compound & case & method & remark & result \\
\hline
O vacancy near the interface of SiO$_2$ on the ±c polar faces of 4H-SiC & 5.6 Å into the amorphous SiO2 from interface 2, the C face, (000-1), of 4H-SiC against SiO2, total charge 0, reaction: Si-Si + H2O → Si-OH + H-Si & r2SCAN+rVV10 + transition-state theory with a kT/h prefactor & one path at one site in one model; an end point may not be fully relaxed; not checked against measurements & decadic logarithm of the forward rate constant in 1/s, corrected for zero-point energy, at 125 °C -8.9; decadic logarithm of the forward rate constant in 1/s, corrected for zero-point energy, at 400 °C 0.3; log10 of the backward rate constant in s⁻¹, including ZPE correction, at 125 °C -26.2; log10 of the backward rate constant in s⁻¹, including ZPE correction, at 400 °C -10.0 \\
•Si≡Si3 defect near the HfSiO$_4$/Si(001) interface & 0.6 Å into the Si from interface 1, the upper (001) face of Si against HfSiO4, total charge 0, reaction: Si-H + H2O → Si-OH + H2 & HSE06 + transition-state theory with a kT/h prefactor & one path at one site in one model; not checked against measurements & decadic logarithm of the forward rate constant in 1/s, corrected for zero-point energy, at 125 °C -12.9; decadic logarithm of the forward rate constant in 1/s, corrected for zero-point energy, at 400 °C -2.1; log10 of the backward rate constant in s⁻¹, including ZPE correction, at 125 °C -6.3; log10 of the backward rate constant in s⁻¹, including ZPE correction, at 400 °C 1.8 \\
a Ge dangling bond (backed by three O) near the interface of GeO2 on Ge(110) & 2.0 Å into the amorphous GeO2 from interface 2, total charge 0, reaction: Ge• + H2 → Ge-H + H & HISS + transition-state theory with a kT/h prefactor & one path at one site in one model; not checked against measurements & decadic logarithm of the forward rate constant in 1/s, corrected for zero-point energy, at 125 °C 1.1; decadic logarithm of the forward rate constant in 1/s, corrected for zero-point energy, at 400 °C 6.2 \\